Computed values

RbYS4 [P4/nbm]; r²SCAN; energy spacing of the two uppermost valence bands: 0.74 eV
YPdPtIn [P-6m2]; r²SCAN; calculated bandgap: 0.00 eV